Calculated properties

Q: What does r2SCAN meta-GGA give for Ca2PdAl3 (P6_3/mmc)?
A: The average volume per atom is 20.1 Å^3/atom.

Task: estimate the r2SCAN+rVV10 result for USCl3 (Imma).
Answer: average volume per atom 28.5 Å^3/atom

Q: What does r2SCAN+U+rVV10 give for Fe2InI8 (Cm)?
A: The average volume per atom is 38.9 Å^3/atom.

Task: estimate the r2SCAN+rVV10 result for TlGa2I3 (I4/mmm).
Answer: average volume per atom 37.3 Å^3/atom